Calculated properties

We ran LDA on Al2Ga2AsSb3 (R3m) (-2.25% axial strain in the [0001] direction) (remark: doubtful: the gap is so narrow that the bands may be inverted) and found that its directionally averaged hole effective mass (harmonic mean) is 0.083 m_0. When In2YLaO6 (P3m1) (pressurized to 6 GPa) is calculated with mBJ, the directionally averaged hole effective mass (harmonic mean) is 4.227 m_0.